Simulation summary

- Fe5Ni4 [#139]: r2SCAN maximum local moment m_max 2.95 Bohr magnetons, volume magnetization μ0M 1.94 T, absolute spin polarisation at the Fermi level 59 %, min(E_non-FM) − EFM 34 meV per magnetic atom
- Y2Te3 [#70]: r2SCAN a-axis lattice thermal conductivity at 300 K (r2SCAN, phonon BTE) 2.60 W/m-K, κph(300 K) parallel to b from the Peierls–Boltzmann equation at the r²SCAN level 2.78 W/m-K, c-axis κ_lat at 300 K from first-principles Boltzmann transport (r²SCAN) 2.54 W/m-K, κ-weighted median phonon MFP (r2SCAN, BTE, 300 K) 70.7 nm, lattice contribution to the thermal conductivity at 300 K (directional average, single isotope per element, r2SCAN + BTE) 2.66 W/m-K, four-phonon contribution to the total scattering rate of heat-carrying phonons at 300 K (BTE, r2SCAN) 5.0 %
- Sr16Cu8O23 [#2]: r²SCAN+U thermal-conductivity-weighted median phonon mean free path Λ50 at 300 K (Boltzmann transport, r2SCAN with Hubbard U) 42.3 nm, four-phonon contribution to the total scattering rate of heat-carrying phonons at 300 K (BTE, r2SCAN+U) 4.5 %
- MgCdSe2 [#115]: HSEsol high-frequency dielectric constant 5.13, lowest zone-center optical phonon frequency 62 cm-1, wavenumber of the highest vibrational mode at the Brillouin zone center with TO–LO splitting 323 cm-1
- Zr3Te [#82], (110)-oriented surface: r2SCAN specific surface energy 1.3 J/m^2
- Hf3MoZn2 [#65], (021)-oriented surface: r2SCAN specific surface energy 2.0 J/m^2
- YMoB3 [#11], (100)-oriented surface: r2SCAN specific surface energy 2.4 J/m^2
- SrMgIn3 [I-4m2]: r2SCAN E_f -0.4 eV/atom